Task: estimate the TPSS result for the (100) surface plane of orthorhombic Y₂MgBaO₅ [Immm, #71] (7.5 Å slab).
Answer: electron affinity (EA) 1.33 eV

Task: estimate the r²SCAN+rVV10 result for the (100) surface plane of orthorhombic Ni₂CaO₅ [Pmmn, #59] (8.9 Å slab).
Answer: electron affinity (EA) 4.28 eV

Q: What does r2SCAN meta-GGA give for the (110) surface of CdHgS2 [I-42d] (8.3 Å film)?
A: The electron affinity (EA) is 4.53 eV.

Task: estimate the HSE06@PBE result for a two-dimensional structure of ordered Sb₂Se₂.₅S₀.₅ (remark: doubtful).
Answer: electron affinity (EA) 4.15 eV

Q: What does HISS give for the (101̄1) surface plane of trigonal Ba₂SeH₂ [P3̄m1, #164] (13.9 Å slab)?
A: The electron affinity (EA) is 0.67 eV.

Task: estimate the SCAN result for the (100) surface plane of orthorhombic AlSiP₃ [Pnma, #62] (5.9 Å slab) (remark: doubtful: the cells may differ in a second way, such as a distortion that only some of them made, so their differences needn't come from the stated change).
Answer: electron affinity (EA) 3.97 eV

Task: estimate the vdW-DF3-opt2 result for the (110) surface plane of monoclinic barium pyrovanadate (Ba₂V₂O₇) [C2/m, #12] (6.2 Å slab).
Answer: electron affinity (EA) 2.32 eV

Task: estimate the DFT (PBEsol) result for the (001) surface plane of orthorhombic ScAsSe [Pnma, #62] (18.1 Å slab).
Answer: electron affinity (EA) 4.30 eV

Q: What does r2SCAN meta-GGA give for the (010) surface plane of monoclinic ReLa₂LiO₆ [P2₁/c, #14] (5.7 Å slab)?
A: The electron affinity (EA) is 3.27 eV.

Q: What does HSE06 hybrid DFT give for the (101̄1) surface plane of trigonal IrRu₂O₆ [P3̄m1, #164] (11.2 Å slab) (remark: doubtful)?
A: The electron affinity (EA) is 6.30 eV.

Q: What does r2SCAN meta-GGA give for P_Te (site 1 of 6) in a sheet of BiSc₂SbTe₆ (substitution level 1/12) (remark: doubtful)?
A: The electron affinity (EA) is 5.76 eV.

Task: estimate the LAK result for the (001) surface of Ru2GeSi [P21] (9.5 Å film).
Answer: electron affinity (EA) 4.49 eV

Task: estimate the r²SCAN+D3(BJ)-ATM result for the (112̄0) surface plane of hexagonal CuMgP [P6₃mc, #186] (11.8 Å slab).
Answer: electron affinity (EA) 2.81 eV

Task: estimate the r²SCAN+rVV10 result for the (110) surface plane of tetragonal Ga₂GeTe [I4̄2d, #122] (16.8 Å slab).
Answer: electron affinity (EA) 4.02 eV

Q: What does BEEF-vdW give for the (100) surface plane of tetragonal SnCrO₄ [I4̄m2, #119] (7.6 Å slab)?
A: The electron affinity (EA) is 5.51 eV.

Q: What does r²SCAN+rVV10 give for the (100) surface plane of monoclinic lead dioxide (PbO₂) [C2/m, #12] (7.8 Å slab)?
A: The electron affinity (EA) is 7.08 eV.

Task: estimate the DFT (PBEsol) result for the (100) surface plane of orthorhombic Hg₂CdSTe₂ [Imm2, #44] (11.2 Å slab).
Answer: electron affinity (EA) 4.59 eV

Task: estimate the r2SCAN meta-GGA result for a two-dimensional structure of TiZr₂Se₆.
Answer: electron affinity (EA) 5.29 eV

Q: What does r²SCAN+D3(BJ) give for a two-dimensional structure of trigonal Sn₂TeS₆ [P3̄1m, #162] (1L nanosheet)?
A: The electron affinity (EA) is 4.94 eV.

Q: What does r²SCAN+D3(BJ) give for a sheet of Ga4Se3S [C2/m] (3 layers) (remark: doubtful)?
A: The electron affinity (EA) is 3.70 eV.

Q: What does DFT (PBEsol) give for the (112̄0) surface plane of trigonal TlCsTe [P3m1, #156] (9.9 Å slab)?
A: The electron affinity (EA) is 2.16 eV.

Task: estimate the DFT (PBEsol) result for the (112̄0) surface plane of rhombohedral Sr₂SbBr [R3̄m, #166] (9.5 Å slab).
Answer: electron affinity (EA) 2.87 eV

In experiments on SnS2 (P-3m1), the electron affinity is 4.16 eV (single crystal, 300 K, slight surface contamination, possible band bending, XPS and IPES).
Q: What does r²SCAN+D3(BJ) give for a two-dimensional structure of rhombohedral tin disulfide (SnS₂) [R3̄m, #166] (thickness of 3 layers)?
A: The electron affinity (EA) is 5.21 eV.

Q: What does r2SCAN meta-GGA give for the (010) surface plane of orthorhombic Zn₂MgS₂Te [Imm2, #44] (10.2 Å slab)?
A: The electron affinity (EA) is 3.58 eV.